First-principles data

According to optPBE-vdW, MgHg2Zn3Te6 in P3m1 has a V/N of 33.2 Å³ per atom.
At the DFT-r2SCAN level, NaCd₂GaO₄ in I4̄2m, tetragonal shows a V/N of 14.5 Å³ per atom.
According to HISS, ZrCo3Si2 in P6/mmm has a V/N of 12.3 Å³ per atom.
According to GFN1-xTB (tight binding), MoTi₃N₄ in Pmmm, orthorhombic has a V/N of 9.1 Å³ per atom.